Computed values

| Formula | Case | Functional | d_min(Cu–O), q = +4 [Å] | Distance of the Cu atom from the lattice site, charge +4 [Å] | d_min(Cu–O), q = +3 [Å] | Distance of the Cu atom from the lattice site, charge +3 [Å] | d_min(Cu–O), q = +2 [Å] | Distance of the Cu atom from the lattice site, charge +2 [Å] |
|---|---|---|---|---|---|---|---|---|
| hexagonal La2O3 | Cu(La) | HSE06 | 1.84 | 1.02 | 1.84 | 1.06 | 1.84 | 1.03 |